Computed values

Ag$_{2}$Au$_{8}$NbTa [#123] by DFT (LDA) (remark: doubtful: it includes the strain energy of another functional's geometry) -> formation enthalpy -0.09 eV per atom